crystal, system, theory, remark, result
the reaction SiH3Cl* → SiH2Cl* + H* on Si-terminated CoSi2(111) precovered with 3.4 acac per nm², "1.49 nm² cell, acac: acetylacetonate", rev-vdW-DF2, "the layer has a lower arrangement that the search missed; a lower path, on which other bonds change too, may exist; a lower path may have been missed; DFT didn't follow the whole path", "d_TS(Si-H), breaking bond 1.66 Å; modulus of the imaginary harmonic frequency of the transition structure on a rigid slab 332 cm^-1; net QTAIM charge on the adsorbate in the transition state -0.30 e; zero-point vibrational energy correction to the forward reaction barrier -0.08 eV"
decomposition of SiH3N(CH3)2* to SiH2N(CH3)2* + H* over Co/Si-terminated CoSi(100) in the presence of coadsorbed CO (3.4 nm⁻²), supercell area of 1.17 nm², rev-vdW-DF2, -, "d_TS(Si-H), breaking bond 2.35 Å; modulus of the imaginary harmonic frequency of the transition structure on a rigid slab 356 cm^-1; net QTAIM charge on the adsorbate in the transition state -0.15 e; zero-point vibrational energy correction to the forward reaction barrier -0.06 eV"
dissociation of adsorbed SiH4 into adsorbed SiH3 and adsorbed H on the Si-terminated (011) surface of PtSi (b < a < c setting) precovered with 15.8 Si per nm², supercell area of 1.58 nm², rev-vdW-DF2, the search may have missed a lower arrangement of the layer, "d_TS(Si-H), breaking bond 1.72 Å; modulus of the imaginary harmonic frequency of the transition structure on a rigid slab 240 cm^-1; net QTAIM charge on the adsorbate in the transition state -0.24 e; zero-point vibrational energy correction to the forward reaction barrier -0.06 eV"
the reaction Si3H8* → SiH3SiH2SiH2* + H* on Si-terminated TaSi2(10-12) precovered with 7.9 CH3O per nm², 1.53 nm² cell, rev-vdW-DF2, "the layer has a lower arrangement that the search missed; the surface itself rearranges; counts from the reactant's rearranged layer; the top may be too high, as its layer is in a higher form than the reactant's; the search may have missed a lower arrangement of the layer; may include a further rebuilding of the surface; getting through the layer probably has a higher barrier", "d_TS(Si-H), breaking bond 2.06 Å; modulus of the imaginary harmonic frequency of the transition structure on a rigid slab 445 cm^-1; net QTAIM charge on the adsorbate in the transition state -0.72 e; zero-point vibrational energy correction to the forward reaction barrier -0.04 eV"
the reaction SiHOC(CH3)(CHC(CH3)(O))* → SiOC(CH3)(CHC(CH3)(O))* + H* on Ru(10-11), -, rev-vdW-DF2, the saddle is mainly another motion than the bond's breaking, "d_TS(Si-H), breaking bond 1.55 Å; modulus of the imaginary harmonic frequency of the transition structure on a rigid slab 158 cm^-1; net QTAIM charge on the adsorbate in the transition state -0.33 e; zero-point vibrational energy correction to the forward reaction barrier -0.04 eV"
elementary step Si2H6* → SiH3SiH2* + H* on the Si-terminated (111) surface of NiSi2 at a preadsorbed Si coverage of 15.6 nm⁻², supercell area of 1.15 nm², rev-vdW-DF2, -, "d_TS(Si-H), breaking bond 1.75 Å; modulus of the imaginary harmonic frequency of the transition structure on a rigid slab 507 cm^-1; net QTAIM charge on the adsorbate in the transition state -0.23 e; zero-point vibrational energy correction to the forward reaction barrier -0.11 eV"
the reaction SiH2I2* → SiHI2* + H* on Ni/Si-terminated NiSi(111) precovered with 5.2 I per nm², 1.16 nm² cell, rev-vdW-DF2, "the layer rearranges into a higher form than its reference, and a lower one may exist", "d_TS(Si-H), breaking bond 1.72 Å; modulus of the imaginary harmonic frequency of the transition structure on a rigid slab 93 cm^-1; net QTAIM charge on the adsorbate in the transition state -0.08 e; zero-point vibrational energy correction to the forward reaction barrier -0.07 eV"
"SiH3CH3* → SiH2CH3* + H* step on a RhSi(011) surface (MnP type, b < a < c) terminated by Si and precovered with 12.6 Si atoms per nm²", supercell area of 1.58 nm², rev-vdW-DF2, the search may have missed a lower arrangement of the layer, "d_TS(Si-H), breaking bond 1.77 Å; modulus of the imaginary harmonic frequency of the transition structure on a rigid slab 407 cm^-1; net QTAIM charge on the adsorbate in the transition state -0.23 e; zero-point vibrational energy correction to the forward reaction barrier -0.09 eV"
"SiH3CH3* dissociation to SiH2CH3* + H* on the Ru/Si termination of CsCl-type RuSi(110), O-precovered at 13.4 nm⁻²", supercell area of 0.97 nm², rev-vdW-DF2, "the layer has a lower arrangement that the search missed; the surface itself rearranges; counts from the reactant's rearranged layer; the top may be too high, as its layer is in a higher form than the reactant's; may include a further rebuilding of the surface; the barrier may be too low, as DFT didn't follow the whole path", "d_TS(Si-H), breaking bond 1.79 Å; modulus of the imaginary harmonic frequency of the transition structure on a rigid slab 125 cm^-1; net QTAIM charge on the adsorbate in the transition state 0.16 e; zero-point vibrational energy correction to the forward reaction barrier -0.01 eV"
formation of SiH3SiH2* and HBr* from Si2H6* and Br* on the silicon-terminated HfSi(210) surface (indexed with b < c < a), -, rev-vdW-DF2, -, "d_TS(Si-H), breaking bond 2.19 Å; d_TS(H-Br), forming bond 1.62 Å; modulus of the imaginary harmonic frequency of the transition structure on a rigid slab 595 cm^-1; net QTAIM charge on the adsorbate in the transition state -1.09 e; zero-point vibrational energy correction to the forward reaction barrier -0.14 eV"
"Si3H8* → SiH3SiH2SiH2* + H* on tetragonal WSi2(112), Si-terminated, 4.8 CH3 nm⁻² precoverage", supercell area of 1.24 nm², rev-vdW-DF2, -, "d_TS(Si-H), breaking bond 1.57 Å; modulus of the imaginary harmonic frequency of the transition structure on a rigid slab 14 cm^-1; net QTAIM charge on the adsorbate in the transition state -0.01 e; zero-point vibrational energy correction to the forward reaction barrier -0.02 eV"